According to transition-state theory on RPBE//r2SCAN+rVV10, the reaction O-H* + Si2H6 → O-SiH2(SiH3)* + H2 (first ligand exchange) on a-SiO2 at a surface coverage of 4.1 OH/nm² (A_cell = 1.45 nm²) (remark: r2SCAN+rVV10 missed its lab check on barriers; one patch of a glass that a learned potential made) has a decadic logarithm of the rate of passage over the barrier (s⁻¹ per empty site) starting from gas at 1 Torr and 100 °C of -25.4, a decadic logarithm of the rate of passage over the barrier (s⁻¹ per empty site) starting from gas at 1 Torr and 200 °C of -19.9, a decadic logarithm of the rate of passage over the barrier (s⁻¹ per empty site) starting from gas at 1 Torr and 300 °C of -16.3 and a decadic logarithm of the rate of passage over the barrier (s⁻¹ per empty site) starting from gas at 1 Torr and 400 °C of -13.8.

At the r2SCAN with HSE06 band edges level, B incorporated on the O sublattice in corundum-type gallia (remark: a further charge may be stable) shows a highest stable charge state of 5 e and a lowest stable charge state q of -2 e.

According to ωB97M-V//ωB97X-D3(BJ), the gas-phase dissociation BaH → Ba + H (remark: not checked against measurements) has a BDE(0 K) of 1.99 eV.

According to r2SCAN meta-GGA, Si substituting for Sc at the coincidence interface of Al3Sc(111) with O-terminated α-quartz SiO2(0001) (most stable site, one solute atom per 0.87 nm², matched at 3:4 surface cells, rotated by 30°, SiO2 strained by 1.7% and 1.7%) (remark: an idealized interface, with no sites tried inside the SiO2; the partner has distorted; a lower structure may exist) has a d_min(Si-Al) at the Si solute of 2.42 angstrom, a d_min(Si-Sc) at the Si solute of 2.68 angstrom, a d_min(Si-O) at the Si solute of 3.32 angstrom and a Voronoi volume of the Si solute of 19.4 Å^3.